Simulation summary

r2SCAN meta-GGA predicts that the (1 1 0) surface plane of Bi2Ge2O7 [C2/m] (film 5.7 angstroms in thickness) has a conduction band minimum below the vacuum level of 3.58 eV.
HISS predicts that the (0 1 0) surface plane of Bi4Ga4CdS [R3m] (film 4.4 angstroms in thickness) has a conduction band minimum below the vacuum level of 3.52 eV.
In the lab, CdSe (hexagonal, P63mc) shows an electron affinity of 4.95 eV. HSE06 hybrid DFT gives the (1 0 0) surface plane of CdSe [Pmmn] (film 10.8 angstroms in thickness) a conduction band minimum below the vacuum level of 4.17 eV.
GGA-PBEsol predicts that the (11-20) surface plane of VInCsCl6 [P312] (film 6.5 angstroms in thickness) (remark: not the ground state) has a conduction band minimum below the vacuum level of 4.16 eV.
HSE06 hybrid DFT predicts that the (1 0 0) surface plane of WSnCdO6 [P4_2nm] (film 9.7 angstroms in thickness) has a conduction band minimum below the vacuum level of 4.81 eV.
GGA-PBEsol predicts that the (1 0 0) surface plane of Sn2Pb3S4Se [I4mm] (film 6.2 angstroms in thickness) (remark: doubtful: the cells may differ in a second way, such as a distortion that only some of them made, so their differences needn't come from the stated change) has a conduction band minimum below the vacuum level of 3.99 eV.
GGA-PBEsol predicts that a (11-20)-oriented film of HgAsP (thickness: approx. 9 Å, indexing: ordered cell, substitution: N for outermost P) has a conduction band minimum below the vacuum level of 4.51 eV.
HISS predicts that a sheet of SnTeS4 [Pmn21] (1 layer) has a conduction band minimum below the vacuum level of 4.96 eV.
HISS gives the (11-20) surface plane of ZnCd3S3Te [P3m1] (film 8.3 angstroms in thickness) a conduction band minimum below the vacuum level of 3.61 eV.
DFT-LDA gives an ultrathin sheet of PtSnO4 [C2/m] (2 layers thick) a conduction band minimum below the vacuum level of 5.67 eV.
HSE06 hybrid DFT predicts that an ultrathin sheet of MnS2 [P-3m1] (thickness 1 layer) (remark: doubtful) has a conduction band minimum below the vacuum level of 5.35 eV.
r2SCAN meta-GGA gives the (11-20) surface plane of Zn3HgSTe3 [P3m1] (film 8.5 angstroms in thickness) a conduction band minimum below the vacuum level of 3.69 eV.
r2SCAN meta-GGA predicts that the (1 1 0) surface plane of Zn2OSe [I-42d] (film 7.2 angstroms in thickness) has a conduction band minimum below the vacuum level of 4.13 eV.
WC predicts that the (11-20) surface plane of CuPt-ordered In2PAs [R3m] (film 4.2 angstroms in thickness) has a conduction band minimum below the vacuum level of 3.43 eV.
HSE06 hybrid DFT predicts that the (1 0 0) surface plane of SnIn2ZnSb4 [I-42m] (film 9.6 angstroms in thickness) has a conduction band minimum below the vacuum level of 4.36 eV.
GGA-PBEsol predicts that the (0 1 0) surface plane of MnAgBr3 [C2/m] (film 12.2 angstroms in thickness) has a conduction band minimum below the vacuum level of 4.58 eV.
DFT-LDA predicts that the (0 1 0) surface plane of In3BiS6 [P2_1/m] (film 5.8 angstroms in thickness) has a conduction band minimum below the vacuum level of 5.09 eV.
r2SCAN meta-GGA predicts that the (1 0 0) surface plane of ZnBaO2 [Pna2_1] (film 12.6 angstroms in thickness) has a conduction band minimum below the vacuum level of 0.67 eV.
r2SCAN+D3(BJ) predicts that a sheet of In2TeSe [P-3m1] (1 layer) (remark: doubtful) has a conduction band minimum below the vacuum level of 4.03 eV.
HSE06 hybrid DFT gives a (001) film of LuVO4 (about 8 Å thick (on the ordered crystal's own axes)) a conduction band minimum below the vacuum level of 4.46 eV.
HSE12 predicts that the (0 0 1) surface plane of Pb2SeTe [P4/nmm] (film 12.6 angstroms in thickness) has a conduction band minimum below the vacuum level of 3.53 eV.
TM gives an ultrathin sheet of Sb2SSeTe [C2/m] (3 layers thick) a conduction band minimum below the vacuum level of 4.70 eV.
r2SCAN+rVV10 predicts that the (0 1 0) surface plane of HgPbBaO2Br2 [Cm] (film 4.1 angstroms in thickness) has a conduction band minimum below the vacuum level of 2.59 eV.
r2SCAN meta-GGA gives the (010) surface of Mg2C3 [C2/m] (9.3 Å film) a conduction band minimum below the vacuum level of 2.19 eV.